formula & symmetry & system & method & remark & result & lab value \\
\hline
corundum V2O3 & R-3c & - & DFT-PBEsol & - & unit cell dimension a 4.776 Å; unit cell dimension c 14.24 Å; ρ_calc 5.308 g/cm3; avg. NN distance rNN 1.948 Å; minimum atomic pair distance r_min 1.948 Å & a = 4.954, c = 14.008 Å (karelianite), density 4.87 g/cm³ (corundum, given as specific gravity) \\
InAlN2 & R3m & (11-20) surface, 6.7 Å film & PBEsol+D3 & doubtful: it includes the strain energy of another functional's geometry & surface energy 1.8 J m-2 & - \\
CdTl2GeTe4 & I-42m, no. 121 & - & PW91 & - & computed E_gap 0.4 eV & - \\
SnSeS & P2/m & - & DFT (LDA) & - & volume 23 A^3/atom & - \\
Ni7Pt5Fe4 & Cmm2, no. 35 & - & DFT-PBE & doubtful: it includes the strain energy of another functional's geometry & E_form -0.1 eV per atom & - \\
ZrHfSe2Te2 & Pm, no. 6 & nanosheet, 1 layer & rev-vdW-DF2 & - & vacuum work function 4.9 eV & - \\
LiNi2Sn & Fm-3m & - & DFT (LDA) & - & near-Fermi-level density of states (DOS, window half-width ≈ 0.2 eV) 0.616 states/eV per atom; Fermi-surface average of vF 5.404 10⁵ m/s & - \\
BiAu2Pb6Ag6Sb & Amm2, no. 38 & - & DFT-PBEsol & doubtful: the cell and its end members may not have kept one structure & mixing energy relative to Ag3Pb3AuSb and Ag3Pb3AuBi in the Pmm2 structure 2.068 meV/atom & - \\
Zn2PI(11-20) surface & R3m, no. 160 & 4.0 Å film & DFT-PBEsol & - & computed E_gap 2.6 eV & - \\
MoO3-II & P21/m & P substituting for O (site 2 of 3), 1 in 24 & rVV10 & doubtful: the moment doesn't fit the electron count, so bands are partly filled on this k-mesh & cell spin magnetic moment 0.760 μB; highest spin magnetic moment among all atomic sites 0.060 μB & - \\
Ag3PS4 & Pmn2_1, no. 31 & - & DFT-PBE & doubtful: it includes the strain energy of another functional's geometry & E_form -0.2 eV per atom & - \\
BiSb(11-20) surface & R3m, no. 160 & 6.7 Å film & LAK & - & electron affinity χ 4.2 eV & - \\